wurtzite gallium nitride (space group P6$_3$mc), $\mathrm{Li_{i}}$-$\mathrm{Li_{Ga}}$, charge +1, spin 1, about Cs symmetry, nucleus: Ga with 4 N at 1.93 to 1.94 Å, 1.94 Å from the atom with the most spin | PBEsol on HSE06 geometries | quadrupole coupling eQVzz/h of ⁶⁹Ga 9.93 MHz | net spin on the atom (in its Voronoi cell) -0.002 electrons
β-Ga2O3 (space group C2/m), Li on Ga's site next to interstitial H, charge +1, spin 1, on the Ga site with 4 O at a mean 1.84 Å, about Cs symmetry, nucleus: Ga with 6 O at 1.93 to 2.07 Å, 2.0 Å from the atom with the most spin, mean of 2 alike | DD-PBE0 on HSE06 geometries | quadrupole coupling eQVzz/h of ⁶⁹Ga 11.1 MHz | net spin on the atom (in its Voronoi cell) -0.006 electrons